gaseous Ni(EtCp)F (name: (ethylcyclopentadienyl)fluoronickel) was studied in ωB97X-D3(BJ), where its Ni Hirshfeld charge equals 0.33 e, its Hirshfeld charge on the EtCp ligand equals 0.03 e, its F Hirshfeld charge equals -0.35 e, its integrated spin density on the Ni atom (Hirshfeld partitioning) equals 1.51, its Hirshfeld spin population on the ethylcyclopentadienyl ligand equals 0.36 and its integrated spin density on the F atom (Hirshfeld partitioning) equals 0.13.
Within ωB97X-D3(BJ), gaseous Ni(C2H4)(CO)3⁻ (doublet, in loosely held pieces, anion of: tricarbonyl(ethylene)nickel) is found to have a Ni Hirshfeld charge of -0.19 e and an integrated spin density on the Ni atom (Hirshfeld partitioning) of 0.09.
Within ωB97X-D3(BJ), gaseous NiHBr (name: bromohydridonickel) is found to have a Ni Hirshfeld charge of 0.39 e, a H Hirshfeld charge of -0.12 e, a Br Hirshfeld charge of -0.27 e, an integrated spin density on the Ni atom (Hirshfeld partitioning) of 1.81, an integrated spin density on the H atom (Hirshfeld partitioning) of 0.08 and an integrated spin density on the Br atom (Hirshfeld partitioning) of 0.11.
gaseous NiI(NH2)⁺ (doublet, rearranged, cation of: amidoiodonickel) was studied in ωB97X-D3(BJ) (remark: a ground state's spin is unsure), where its Ni Hirshfeld charge equals 0.45 e, its I Hirshfeld charge equals 0.36 e, its integrated spin density on the Ni atom (Hirshfeld partitioning) equals 0.93 and its integrated spin density on the I atom (Hirshfeld partitioning) equals 0.04.
Within ωB97X-D3(BJ), gaseous Ni(CO)2(NCMe) (name: (acetonitrile)dicarbonylnickel) is found to have a Ni Hirshfeld charge of -0.03 e, a stockholder (Hirshfeld) charge on each carbon monoxide ligand of -0.08 e and a Hirshfeld charge on the acetonitrile ligand of 0.19 e.
gaseous NiF3⁺ (quintet, cation of: nickel trifluoride) was studied in ωB97X-D3(BJ) (remark: a ground state's spin is unsure), where its Ni Hirshfeld charge equals 0.91 e, its least positive Hirshfeld charge at a single F center equals -0.06 e, its highest Hirshfeld charge on any F atom equals 0.21 e, its integrated spin density on the Ni atom (Hirshfeld partitioning) equals 2.08, its lowest Hirshfeld spin population among the fluorine atoms equals 0.44 and its highest Hirshfeld-partitioned spin population at a single F center equals 1.03.
Within ωB97X-D3(BJ), gaseous Ni(dmamp)⁺ (triplet, cation of: (1-dimethylamino-2-methyl-2-propoxo)nickel) is found to have a Ni Hirshfeld charge of 0.60 e, a Hirshfeld charge on the 1-dimethylamino-2-methyl-2-propoxo ligand of 0.39 e, an integrated spin density on the Ni atom (Hirshfeld partitioning) of 1.49 and a Hirshfeld spin population on the 1-dimethylamino-2-methyl-2-propoxo ligand of 0.51.
Within ωB97X-D3(BJ), gaseous Ni(PH3)⁻ (doublet, anion of: (phosphine)nickel) is found to have a Ni Hirshfeld charge of -0.76 e, a Hirshfeld charge on PH3 of -0.24 e, an integrated spin density on the Ni atom (Hirshfeld partitioning) of 1.02 and an integrated Hirshfeld spin density on the phosphine ligand of -0.02.
Within ωB97X-D3(BJ), gaseous Ni(PMe3) (name: (trimethylphosphine)nickel) (remark: a ground state's spin is unsure) is found to have a Ni Hirshfeld charge of -0.17 e and a Hirshfeld charge on the trimethylphosphine ligand of 0.17 e.
Within ωB97X-D3(BJ), gaseous Ni(CNMe) (name: (methyl isocyanide)nickel) is found to have a Ni Hirshfeld charge of -0.04 e and a Hirshfeld charge on the methyl isocyanide ligand of 0.04 e.
gaseous Ni(OH)(acac)⁻ (doublet, anion of: (acetylacetonato)(hydroxo)nickel) was studied in ωB97X-D3(BJ), where its Ni Hirshfeld charge equals -0.02 e, its q_Hirshfeld(OH) equals -0.45 e, its q_Hirshfeld(acac) equals -0.53 e, its integrated spin density on the Ni atom (Hirshfeld partitioning) equals 0.93, its Hirshfeld spin population of the OH ligand equals 0.04 and its Hirshfeld spin population on the acetylacetonato ligand equals 0.02.
Within ωB97X-D3(BJ), gaseous Ni(CO)3⁻ (doublet, anion of: tricarbonylnickel) is found to have a Ni Hirshfeld charge of -0.23 e, a stockholder (Hirshfeld) charge on each carbon monoxide ligand of -0.26 e, an integrated spin density on the Ni atom (Hirshfeld partitioning) of 0.13 and a spin population of each coordinated CO from Hirshfeld analysis of 0.29.
Within ωB97X-D3(BJ), gaseous Ni(CO)2(NCMe)⁻ (doublet, anion of: (acetonitrile)dicarbonylnickel) is found to have a Ni Hirshfeld charge of -0.09 e, a stockholder (Hirshfeld) charge on each carbon monoxide ligand of -0.21 e, a Hirshfeld charge on the acetonitrile ligand of -0.50 e, an integrated spin density on the Ni atom (Hirshfeld partitioning) of 0.01, a spin population of each coordinated CO from Hirshfeld analysis of 0.09 and a Hirshfeld spin population on the acetonitrile ligand of 0.82.
gaseous NiO(OH)⁻ (triplet, anion of: hydroxooxonickel) was studied in ωB97X-D3(BJ), where its Ni Hirshfeld charge equals -0.01 e, its Hirshfeld charge on the terminal O atom bonded to the central Ni equals -0.58 e, its q_Hirshfeld(OH) equals -0.40 e, its integrated spin density on the Ni atom (Hirshfeld partitioning) equals 1.33, its Hirshfeld spin density on the terminal O of the central Ni atom equals 0.60 and its Hirshfeld spin population of the OH ligand equals 0.08.
Within ωB97X-D3(BJ), gaseous NiHBr⁺ (doublet, rearranged, cation of: bromohydridonickel) is found to have a Ni Hirshfeld charge of 0.60 e, a H Hirshfeld charge of 0.17 e, a Br Hirshfeld charge of 0.23 e, an integrated spin density on the Ni atom (Hirshfeld partitioning) of 0.98, an integrated spin density on the H atom (Hirshfeld partitioning) of 0.00 and an integrated spin density on the Br atom (Hirshfeld partitioning) of 0.01.
gaseous NiF(dmap)⁻ (doublet, anion of: (1-dimethylamino-2-propoxo)fluoronickel) was studied in ωB97X-D3(BJ), where its Ni Hirshfeld charge equals -0.03 e, its F Hirshfeld charge equals -0.48 e, its Hirshfeld charge on the 1-dimethylamino-2-propoxo ligand equals -0.49 e, its integrated spin density on the Ni atom (Hirshfeld partitioning) equals 0.94, its integrated spin density on the F atom (Hirshfeld partitioning) equals 0.01 and its Hirshfeld spin population on the 1-dimethylamino-2-propoxo ligand equals 0.04.
Within ωB97X-D3(BJ), gaseous NiCl2(PH3)⁺ (doublet, cation of: dichloro(phosphine)nickel) is found to have a Ni Hirshfeld charge of 0.37 e, a least positive Hirshfeld charge at a single Cl center of -0.03 e, a highest Hirshfeld charge on any Cl atom of -0.01 e, a Hirshfeld charge on PH3 of 0.68 e, an integrated spin density on the Ni atom (Hirshfeld partitioning) of 0.92 and a lowest Hirshfeld spin population among the chlorine atoms of 0.06.
gaseous NiCl2(AsH3) (name: (arsine)dichloronickel) was studied in ωB97X-D3(BJ), where its Ni Hirshfeld charge equals 0.27 e, its per-atom Cl Hirshfeld charge equals -0.29 e, its Hirshfeld charge on the arsine ligand equals 0.31 e, its integrated spin density on the Ni atom (Hirshfeld partitioning) equals 1.61, its Hirshfeld spin on each Cl equals 0.14 and its Hirshfeld spin population on the arsine ligand equals 0.12.
gaseous Ni(O2CH)2⁻ (doublet, anion of: bis(formato)nickel) was studied in ωB97X-D3(BJ), where its Ni Hirshfeld charge equals 0.07 e, its Hirshfeld charge on each formato ligand equals -0.54 e, its integrated spin density on the Ni atom (Hirshfeld partitioning) equals 0.93 and its Hirshfeld spin population on each formato ligand equals 0.03.
Within ωB97X-D3(BJ), gaseous Ni(PMe3)⁺ (doublet, cation of: (trimethylphosphine)nickel) is found to have a Ni Hirshfeld charge of 0.44 e, a Hirshfeld charge on the trimethylphosphine ligand of 0.56 e, an integrated spin density on the Ni atom (Hirshfeld partitioning) of 0.99 and a spin population on PMe₃ (Hirshfeld) of 0.01.
gaseous Ni(allyl) (name: (allyl)nickel) was studied in ωB97X-D3(BJ), where its Ni Hirshfeld charge equals 0.25 e, its net Hirshfeld charge on the allyl ligand equals -0.25 e, its integrated spin density on the Ni atom (Hirshfeld partitioning) equals 0.84 and its Hirshfeld spin population on the allyl ligand equals 0.15.
gaseous Ni(CO)3(PMe3)⁺ (doublet, cation of: tricarbonyl(trimethylphosphine)nickel) was studied in ωB97X-D3(BJ), where its Ni Hirshfeld charge equals 0.07 e, its stockholder (Hirshfeld) charge on each carbon monoxide ligand equals 0.15 e, its Hirshfeld charge on the trimethylphosphine ligand equals 0.47 e, its integrated spin density on the Ni atom (Hirshfeld partitioning) equals 0.84, its spin population of each coordinated CO from Hirshfeld analysis equals 0.02 and its spin population on PMe₃ (Hirshfeld) equals 0.09.
Within ωB97X-D3(BJ), gaseous Ni(OH)(Me-amd) (name: (N,N'-dimethylacetamidinato)(hydroxo)nickel) is found to have a Ni Hirshfeld charge of 0.40 e, a q_Hirshfeld(OH) of -0.28 e, a Hirshfeld charge on the N,N'-dimethylacetamidinato ligand of -0.11 e, an integrated spin density on the Ni atom (Hirshfeld partitioning) of 1.64, a Hirshfeld spin population of the OH ligand of 0.17 and a Hirshfeld spin population on the N,N'-dimethylacetamidinato ligand of 0.19.
gaseous NiF(dmamp) (name: (1-dimethylamino-2-methyl-2-propoxo)fluoronickel) was studied in ωB97X-D3(BJ), where its Ni Hirshfeld charge equals 0.39 e, its F Hirshfeld charge equals -0.38 e, its Hirshfeld charge on the 1-dimethylamino-2-methyl-2-propoxo ligand equals -0.01 e, its integrated spin density on the Ni atom (Hirshfeld partitioning) equals 1.65, its integrated spin density on the F atom (Hirshfeld partitioning) equals 0.08 and its Hirshfeld spin population on the 1-dimethylamino-2-methyl-2-propoxo ligand equals 0.27.
gaseous Ni(CO)2⁻ (doublet, anion of: dicarbonylnickel) was studied in ωB97X-D3(BJ), where its Ni Hirshfeld charge equals -0.30 e, its stockholder (Hirshfeld) charge on each carbon monoxide ligand equals -0.35 e, its integrated spin density on the Ni atom (Hirshfeld partitioning) equals 0.08 and its spin population of each coordinated CO from Hirshfeld analysis equals 0.46.
gaseous NiCl(OH)⁺ (quartet, cation of: chloro(hydroxo)nickel) was studied in ωB97X-D3(BJ), where its Ni Hirshfeld charge equals 0.71 e, its Cl Hirshfeld charge equals 0.20 e, its q_Hirshfeld(OH) equals 0.09 e, its integrated spin density on the Ni atom (Hirshfeld partitioning) equals 1.77, its integrated spin density on the Cl atom (Hirshfeld partitioning) equals 0.65 and its Hirshfeld spin population of the OH ligand equals 0.58.
Within ωB97X-D3(BJ), gaseous Ni(CO)3(SMe2) (name: tricarbonyl(dimethyl sulfide)nickel) is found to have a Ni Hirshfeld charge of -0.12 e, a stockholder (Hirshfeld) charge on each carbon monoxide ligand of -0.03 e and a Hirshfeld charge on the dimethyl sulfide ligand of 0.22 e.
gaseous NiO2 (name: nickel dioxide) was studied in ωB97X-D3(BJ) (remark: a ground state's spin is unsure), where its Ni Hirshfeld charge equals 0.52 e, its per-atom O Hirshfeld charge equals -0.26 e, its integrated spin density on the Ni atom (Hirshfeld partitioning) equals 1.80 and its Hirshfeld spin on each O equals 1.1.
Within ωB97X-D3(BJ), gaseous Ni(MeCp)2 (name: bis(methylcyclopentadienyl)nickel) is found to have a Ni Hirshfeld charge of 0.22 e, a Hirshfeld charge on each methylcyclopentadienyl ligand of -0.11 e, an integrated spin density on the Ni atom (Hirshfeld partitioning) of 1.33 and a Hirshfeld spin population on each methylcyclopentadienyl ligand of 0.34.
gaseous NiCl2(OH2)⁺ (doublet, cation of: aquadichloronickel) was studied in ωB97X-D3(BJ), where its Ni Hirshfeld charge equals 0.55 e, its least positive Hirshfeld charge at a single Cl center equals 0.05 e, its highest Hirshfeld charge on any Cl atom equals 0.06 e, its Hirshfeld charge on the aqua ligand equals 0.35 e, its integrated spin density on the Ni atom (Hirshfeld partitioning) equals 1.62 and its lowest Hirshfeld spin population among the chlorine atoms equals -0.37.
gaseous Ni(CO)4⁺ (doublet, cation of: tetracarbonylnickel) was studied in ωB97X-D3(BJ), where its Ni Hirshfeld charge equals 0.17 e, its stockholder (Hirshfeld) charge on each carbon monoxide ligand equals 0.21 e, its integrated spin density on the Ni atom (Hirshfeld partitioning) equals 0.90 and its spin population of each coordinated CO from Hirshfeld analysis equals 0.03.
gaseous NiCl2(py)⁺ (doublet, cation of: dichloro(pyridine)nickel) was studied in ωB97X-D3(BJ) (remark: a ground state's spin is unsure), where its Ni Hirshfeld charge equals 0.53 e, its least positive Hirshfeld charge at a single Cl center equals 0.00 e, its highest Hirshfeld charge on any Cl atom equals 0.01 e, its Hirshfeld charge on the pyridine ligand equals 0.46 e, its integrated spin density on the Ni atom (Hirshfeld partitioning) equals 1.72 and its lowest Hirshfeld spin population among the chlorine atoms equals -0.41.